## C40 NbSi2 (P6422), (11-20) surface, 6.4 Å film
SevenNet-0 (machine-learned potential) results
surface energy: 1.61 J/m2